Computed values

## MnPd₂F₆ in P-31m, no. 162, element: Pd
r2SCAN+U (U by linear response) results
band gap by r2SCAN+U, with its own U and no V: 3.56 eV